Simulation summary

Formula	Space group	Method	Result
TiRhAl2	No. 187	PBEsol	c13 106.7 GPa; c33 265.1 GPa; c44 99.18 GPa; intraband plasma frequency ωp (isotropic average) 4.633 eV; basal-plane Drude plasma energy ħω_p 5.110 eV; c-axis unscreened plasma energy 3.489 eV
Ru2CuAl	No. 119	r2SCAN	c13 213.2 GPa; c33 274.8 GPa; c44 112.6 GPa; intraband plasma frequency ωp (isotropic average) 4.102 eV; basal-plane Drude plasma energy ħω_p 4.233 eV; c-axis unscreened plasma energy 3.825 eV
defect chalcopyrite cadmium thiogallate	No. 82	PBEsol	c13 34.65 GPa; c33 58.54 GPa; c44 34.14 GPa; Poisson's ratio νH in the Hill approximation 0.267; isotropic aggregate VP 4.194 km s⁻¹; isotropic aggregate VS 2.366 km s⁻¹
MoGeC2	No. 160	PBEsol	c13 106.8 GPa; c33 402.9 GPa; c44 58.84 GPa; intraband plasma frequency ωp (isotropic average) 3.153 eV; basal-plane Drude plasma energy ħω_p 3.586 eV; c-axis unscreened plasma energy 2.024 eV
breithauptite (nickel antimonide)	No. 194	PBEsol	c13 90.92 GPa; c33 199.9 GPa; c44 69.84 GPa; intraband plasma frequency ωp (isotropic average) 6.343 eV; basal-plane Drude plasma energy ħω_p 6.512 eV; c-axis unscreened plasma energy 5.993 eV
LiGaS2	I-42d	PBEsol	c13 41.80 GPa; c33 64.36 GPa; c44 33.69 GPa; Poisson's ratio νH in the Hill approximation 0.303; isotropic aggregate VP 5.058 km s⁻¹; isotropic aggregate VS 2.691 km s⁻¹
HgZn2S3	No. 156	PBEsol	c13 48.62 GPa; c33 131.7 GPa; c44 23.14 GPa; Poisson's ratio νH in the Hill approximation 0.337; isotropic aggregate VP 4.325 km s⁻¹; isotropic aggregate VS 2.144 km s⁻¹